First-principles data

Task: estimate the LC-ωPBE-D3(BJ)/SMD//B3LYP-D4 result for the Ge–Si bond oxidation reaction between GeH(SiH₃)(OH)-SiH₃ (cluster representation of SiGe) and the aqueous H₂O₂/HF system (+3 explicit H2O, [preassociated etchant] = 1 M, stepwise oxidation) (remark: this method missed its lab check).
Answer: free energy of the pre-reaction complex with respect to the isolated reactants at 25 °C 17.5 kJ/mol, free energy of TS1 with respect to the isolated reactants at 25 °C (Si–F formation with 2 H transfers) 68.0 kJ/mol, free energy ΔG_int at 25 °C of the reaction intermediate prior to bond scission relative to the free reactants 36.9 kJ/mol, Gibbs energy of the second transition state relative to the separated reactants (Ge-O forms, Si-O forms, Ge-Si breaks, O-O breaks and 2 H transfers, 25 °C) 118.8 kJ/mol and Gibbs energy ΔG of the post-reactive complex relative to the reactants at infinite separation (25 °C) -434.3 kJ/mol

Q: What does HSE06 give for O-site vacancy in amorphous quaternary In–Sn–Zn–O, In:Sn:Zn = 3:1:2 (mean value over the sites) (remark: a learned potential made the glass; not checked against measurements)?
A: The minimum activation energy for a single vacancy jump, charge state +2 is 0.66 eV.

Q: What does r2SCAN give for an In atom (bonded to 4 O; 2.73 Å from the defect) at interstitial H (charge +1; as a hydroxyl; nearest metals Ga at 2.4 Å, In at 2.6 Å, In at 2.7 Å, In at 2.9 Å and In at 3.1 Å) in amorphous In-Ga oxide (In:Ga = 3:1) (remark: not checked against measurements; a learned potential made the glass; without the cell's charged background, about 0.2 eV higher per unit of positive charge; with the core hole its sign may differ)?
A: The initial-state indium 1s core-electron binding energy minus its mean value in the film without defects is 0.37 eV and the In 1s binding energy shift without final-state effects, relative to the same atom in the absence of the defect is 0.16 eV.

Q: What does ωB97M-V/SMD//B3LYP-D4 give for the aqueous oxidation of the Ge-Ge bond of Ge(OH)2F-GeH3 (a cluster model of germanium) by peracetic acid (3 further explicit waters, etchant at 1 mol/L, multistep oxidation) (remark: this method missed its lab check)?
A: The electronic energy ΔE of the prereaction complex referenced to the free reactants is -45.2 kJ/mol, the electronic energy of TS1 (Ge–O bond formation and 2 H transfers) relative to the separated reactants is 7.9 kJ/mol, the ΔE_elec of the first intermediate (adduct) vs. separated reactants is -29.3 kJ/mol, the relative electronic energy of TS2 (Ge–O bond forming, separated reactants = 0) is -7.7 kJ/mol, the electronic energy of the addition intermediate Int2 relative to the separated-reactant asymptote is -20.6 kJ/mol and the ΔE_elec of the product complex vs. separated reactants is -413.7 kJ/mol.

Q: What does RPBE on r2SCAN geometries give for a Sb dopant on an Al site (Sb(Al)) in PtAl₂ (Fm-3m) (rich limits from the elemental reference phases or the onset of spontaneous vacancy formation, neglecting secondary compound phases) (remark: not checked against measurements)?
A: The heat of solution of bulk antimony at the Pt-rich limit is -0.32 eV and the heat of solution of bulk antimony at the Al-rich limit is 1.00 eV.

Q: What does rev-vdW-DF2 give for the band of the antisymmetric deformation of CH3 bonded to Si (2 modes per cell) at the reacting site after the step SiH3CH3(g) → SiH2CH3* + H* (at an adatom and the nearest rest atom (bare Si and bare Si)) on clean Si(111)(2×2) with adatoms (in-plane cell area of 1.5 nm²) (remark: not checked against measurements; the product may have lower forms)?
A: The infrared intensity I⊥ (per cell, field perpendicular to the surface plane) is 0.0 km/mol.

Q: What does r2SCAN give for a Li dopant on a Zn site paired with a Li dopant on a Zn site (Li(Zn)–Li(Zn)) in ZnSe (charge 0, Cs symmetry, local vibrational mode: the highest of 4)?
A: The mode kinetic energy fraction on the defect Li with the shorter nearest-neighbor Li–Se distance is 0.95, the kinetic energy fraction of the mode localized on the larger contributor of the 2 Se neighbors at 2.37 Å from the defect Li is 0.03, the mode KE fraction on one Se at 2.37 Å from defect Li (lower of 2 values) is 0.03 and the tilt of the local-mode motion from a ⟨110⟩ direction on the defect Li lying closer to its nearest Se neighbour is 0 degrees.

Task: estimate the r2SCAN-D4//ωB97X-D3(BJ) result for the gas-phase abstraction CoCl2 + SiCl3 → CoCl + SiCl4 (remark: the same calculation in ωB97M-V missed its lab check on activation energies; the saddle lies below the separated products).
Answer: activation enthalpy ΔH‡ at 298 K for the triplet pathway from isolated reactants -133.2 kJ/mol

Q: What does G0W0@ωB97X-D3(BJ)//ωB97X-D3(BJ) give for gaseous WEtF5 (name: ethylpentafluorotungsten) (remark: not checked against measurements)?
A: The IE of occupied level 1, numbered from the top with degenerate levels merged is 11.3 eV, the IE of occupied level 2, numbered from the top with degenerate levels merged is 13.4 eV, the IE of occupied level 3, numbered from the top with degenerate levels merged is 14.0 eV, the IE of occupied level 4, numbered from the top with degenerate levels merged is 14.6 eV, the IE of occupied level 5, numbered from the top with degenerate levels merged is 14.7 eV and the IE of occupied level 6, numbered from the top with degenerate levels merged is 15.0 eV.

Q: What does LAK on r2SCAN geometries give for an In atom (bonded to 5 O and 1 H; to 6 O without the defect; 2.19 Å from the defect) at an O vacancy holding one H (charge +1; as H on metal; the missing O was bonded to 4 In; nearest metals In at 2.0 Å, In at 2.0 Å, In at 2.3 Å, In at 3.6 Å and In at 3.6 Å) in amorphous In-Ga-Zn oxide (In:Ga:Zn = 5:1:3) (remark: such values missed their lab check, which had only other elements; a learned potential made the glass)?
A: The C_Q (e²qQ/h) of ¹¹⁵In is 337 MHz.

Task: estimate the r2SCAN result for an O atom (bonded to 2 Ga and 1 Zn; 2.85 Å from the defect) at an O vacancy holding one H (charge -1; as H on metal; the missing O was bonded to 2 Ga and 1 Zn; nearest metals Zn at 1.7 Å, Ga at 1.7 Å, Ga at 2.1 Å, Zn at 3.4 Å and Ga at 3.5 Å) in amorphous Ga-Zn mixed oxide with a molar Ga-to-Zn ratio of 1:1 (remark: not checked against measurements; a learned potential made the glass; metals trap two of the electrons; without the cell's charged background, about 0.2 eV higher per unit of positive charge; with the core hole its sign may differ).
Answer: initial-state oxygen 1s core-electron binding energy minus its mean value in the film without defects 0.24 eV and O 1s binding energy shift without final-state effects, relative to the same atom in the absence of the defect -0.10 eV

Q: What does PBE0-D3(BJ)//ωB97X-D3(BJ) give for the reactant complex (RC) of the protolysis Ti(NH₂)₃Cl(g) + NH₃(g) → Ti(NH₂)₄(g) + HCl(g) (S = 0) (remark: not checked against measurements)?
A: The enthalpy relative to the separated reactants at 298 K is -36.5 kJ/mol.

Task: estimate the optB86b-vdW result for a bilayer of BiTeI (I-Bi-Te from the bottom) on BiTeI (Te-Bi-I from the bottom) in AbC AcB stacking (stacking notation starts at the bottom, capitals mark anions) (remark: not checked against measurements).
Answer: Δφ (electrostatic potential in vacuum, above minus below) 5.7 mV, ω_shear (rigid layers) 10.4 1/cm, rigid-layer breathing mode frequency 20.9 1/cm and V_top − V_bottom (mean electrostatic potential at each layer's atoms) 5.8 mV

Q: What does harmonic transition-state theory on rev-vdW-DF2 give for the elementary step N₂H₄* → NH₂NH* + H* on N(CH₃)₂-covered Mo(321) with 3.6 preadsorbed N(CH₃)₂ per nm² (in-plane cell area 1.11 nm²) (remark: this method missed its lab check on clean surfaces' barriers; any barrier to entering the layer is left out)?
A: The log10 of the reactive sticking coefficient at 300 °C, neglecting site blocking by the layer is 0.0.

Q: What does rev-vdW-DF2//r2SCAN+rVV10 give for the removal of one surface atom as SiO(g) on rearranged form of bare C54-TiSi₂(001), after adsorbing 23.0 O per nm² (surface area of 1.57 nm² per cell) (remark: not checked against measurements; a rebuilt layer, which a real surface needn't reach; an upper bound)?
A: The energy required for removal at the least strongly held site found, any ligands being taken from the surface is 5.01 eV.

Task: estimate the r2SCAN result for an O atom (bonded to 2 In and 1 Ga; to 2 In and 2 Ga without the defect; 2.69 Å from the defect) at an O vacancy holding one H (charge -1; as H on metal; the missing O was bonded to 1 In, 1 Ga and 1 Zn; nearest metals Zn at 1.9 Å, Ga at 1.9 Å, In at 2.2 Å, Ga at 3.2 Å and In at 3.7 Å) in amorphous indium gallium zinc oxide with an atomic ratio of In:Ga:Zn = 3:2:1 (remark: not checked against measurements; a learned potential made the glass; metals trap two of the electrons, and in HSE06 such forms are almost never as stable as charge +1; without the cell's charged background, about 0.2 eV higher per unit of positive charge; with the core hole its sign may differ).
Answer: initial-state oxygen 1s core-electron binding energy minus its mean value in the film without defects -0.52 eV and O 1s binding energy shift without final-state effects, relative to the same atom in the absence of the defect -0.50 eV

Q: What does rev-vdW-DF2 give for the AcBbA BcCaB to AcBbA CaAbC sliding transition in a bilayer of α-In₂Se₃-type Ga₂S₃ with the fourfold sides facing (stacking notation starts at the bottom, capitals mark anions) (remark: not checked against measurements)?
A: The maximum interfacial shear stress between the sliding layers is 298 MPa.

Q: What does harmonic transition-state theory on optB88-vdW//rev-vdW-DF2 give for the reaction Ru(cymene)* + O* → Ru(cyclo[C(C(CH3)2)CHCHC(CH3)CHCH])* + OH* on Ru(10-11) (cymene: p-cymene) (remark: the same calculation in rev-vdW-DF2 missed its lab check on barriers; an adsorbate's ring lies on the surface, and has nearly left its metal; the barrier may be too low, as DFT didn't follow the whole path)?
A: The log10 of the backward rate constant in site⁻¹ s⁻¹ at 300 °C and unit coverages is 2.0.

Q: What does r2SCAN+rVV10 on rescaled rev-vdW-DF2 geometries give for atomic fluorine adsorbed on the Ni–Si-terminated (010) surface of NiSi (with b < a < c, F loading of 1.7 atoms/nm², in its most stable site) (remark: the same calculation in rev-vdW-DF2 missed its lab check on pure metals)?
A: The adsorption energy of F referenced to gaseous HF minus ½ H₂, negative if exothermic is -1.74 eV.

Q: What does PBE0-D3(BJ)//ωB97X-D3(BJ) give for the homogeneous gas reaction BCl₃ + GeH₃ → BCl₂ + GeH₃Cl (abstraction route) (remark: the same calculation in ωB97M-V missed its lab check on activation energies; the saddle lies below the separated products)?
A: The enthalpy barrier at 298 K with respect to the free reactants on the doublet potential energy surface is 76.4 kJ/mol.

Q: What does r2SCAN+rVV10 give for the reaction AsH3(g) → AsH2* + H* (dissociative adsorption; AsH2 goes to the Al atom and H to the N atom) at two bonded surface atoms (bare Al and bare N) on clean (10-10) surface of AlN (in-plane supercell area of 1.23 nm²) (remark: charges from the smooth valence density)?
A: The Bader partial charge q of the Al reaction center in the transition state is 2.36 e, the Bader partial charge q of the N reaction center in the transition state is -2.23 e, the Bader partial charge q of the As reaction center in the transition state is 0.17 e and the Bader partial charge q of the H reaction center in the transition state is 0.11 e.

Q: What does r2SCAN give for BN (P6₃mc) (B4 structure, fully relaxed (pure) shear in the (0001)[1-100] system)?
A: The volumetric strain at a shear strain of 21% is 0.9 % and the volumetric strain at a shear strain of 24.5% is 1.2 %.

Task: estimate the r2SCAN on HSE06 geometries result for a Ge dopant on a Si site paired with Li at an interstitial site (Ge(Si)–Liᵢ) in alpha-quartz SiO₂ (P3₂21) (charge 0, spin 1/2, about C1 symmetry, nucleus: Ge with 4 O at 1.78 to 2.01 Å, part of the defect and with the most spin) (remark: this charge is never the stable one; the isotropic part lacks core polarization).
Answer: a_iso(⁷³Ge) -804 MHz and uniaxial part (A∥ − A_iso)/2 of the Ge-73 hyperfine tensor -12.7 MHz

Task: estimate the one-shot HSE06 on r2SCAN+rVV10 orbitals and geometries result for a vacuum-separated ZrO₂ (001) slab containing 6 cation planes and constructed from the antipolar orthorhombic structure (space group Pbca) (10.1 × 5.3 × 5.1 Å cell setting, adsorbate-free, 1 Zr-site Sr dopant(s) and 1 vacant O site(s) per 53 Å² cell, dopants at mid-thickness) (remark: not checked against measurements; the doped film is only metastable; the k-mesh can miss a band edge).
Answer: higher of the two faces' vacuum levels minus the valence band edge energy 8.05 eV, ionisation potential referenced to the lower of the two faces' vacuum levels 7.76 eV, electron affinity referenced to the higher of the slab's two vacuum levels 2.99 eV, lower-vacuum-level-side electron affinity 2.70 eV and calculated band gap (counting any surface states) 5.06 eV

Task: estimate the r2SCAN result for an N vacancy near the interface of Si3N4 on the polar faces of Al0.25Ga0.75N (5.3 Å into the amorphous Si3N4 from interface 2, the N face, (000-1), of Al0.25Ga0.75N against Si3N4, total charge +2, reaction: H in the N vacancy → the vacancy + H on a nearby anion) (remark: one path at one site in one model; a route with other bond changes is lower; the products have a lower arrangement; not checked against measurements).
Answer: reverse barrier 1.28 eV

Q: What does LAK on r2SCAN geometries give for an In atom (with a share of the trapped electrons; neighbours O at 2.12, 2.18 and 2.50 Å; nearest metal Zn at 2.68 Å; 3.03 Å from the defect) at an O vacancy holding one H (charge -1; as H on metal; the missing O was bonded to 2 In and 2 Zn; nearest metals Zn at 1.9 Å, In at 2.1 Å, Zn at 2.7 Å, In at 3.0 Å and Ga at 3.2 Å) in amorphous indium gallium zinc oxide with an atomic ratio of In:Ga:Zn = 1:1:2 (remark: such values missed their lab check, which had only other elements; a learned potential made the glass; metals trap two of the electrons, and in HSE06 such forms are almost never as stable as charge +1)?
A: The C_Q (e²qQ/h) of ¹¹⁵In is 413 MHz and the EFG asymmetry parameter η is 0.87.

Task: estimate the rev-vdW-DF2 result for CH2CHCH2 adsorbed on Al/Cu-terminated θ-CuAl2(101) (remark: the surface itself rearranges).
Answer: sum of net atomic Bader charges over the adsorbate -0.67 e, Δφ on adsorption at 1.41 nm² per adsorbate -0.27 eV and maximum harmonic vibrational wavenumber of the adsorbate 3121 1/cm

Q: What does harmonic transition-state theory on RPBE//rev-vdW-DF2 give for the reaction SiI3CH3* → CH3* + SiI3* on Si-terminated hexagonal MoSi2(10-11) (remark: the reactant is unbound in this method, so this means little)?
A: The lg(k_fwd/s⁻¹) at 200 °C is -3.7, the lg(k_fwd/s⁻¹) at 300 °C is -0.8 and the lg(k_fwd/s⁻¹) at 400 °C is 1.3.

Q: What does ωB97M-V//ωB97X-D3(BJ) give for the gas-phase dissociation TiH(vinyl)3⁻ (rearranged) → TiH(vinyl)2 + C2H3⁻ (remark: not checked against measurements; unsure, as CCSD(T) disagrees)?
A: The dissociation energy (T = 0 K) is 3.13 eV.

Q: What does HSE06 give for near-interfacial H_i defect in an a-ZrO₂/a-Al₂O₃ stack (amorphous Al₂O₃ layer, 0.3 Å away from interface 2, bonded to 1 oxygen when the charge is +1 and to 2 zirconium when it is -1) (remark: one site in one model; the H stays a proton, with its electrons on the stack's own atoms; its depth differs with its charge; this method missed its lab check)?
A: The U_eff (q = 0) is -2.39 eV.

Q: What does r2SCAN give for an O-vacancy–2H complex near the interface of a HfO₂ overlayer on Si(001) (6.5 Å deep in a-HfO₂ from interface 1 (top (001) surface of Si)) (remark: one site in one model; a lower structure may be missing; not checked against measurements)?
A: The energy required to remove 2 H as free atoms, with the charge staying at +2 is 5.56 eV, the binding energy w.r.t. 2 gas-phase H atoms (positive when bound), Fermi level at the valence band edge of Si is 5.56 eV and the Eb(2 H), free-atom reference, positive if bound, EF = E_VBM + Eg/2 of Si is 5.56 eV.

Q: What does r2SCAN+rVV10 give for one Ne atom in Al₂SiO₅ glass (static geometry at the minimum-energy site of one simulation cell, centre 2.95 Å from the closest atom of the guest-free glass, closest contact Ne···O = 2.98 Å) (remark: a learned potential made the glass; bonds of the glass change)?
A: The net charge on the Ne atom by Bader partitioning is -0.02 e, the displacement of the most displaced atom of the amorphous host is 0.46 angstrom and the strain energy of the glass network is 0.02 eV.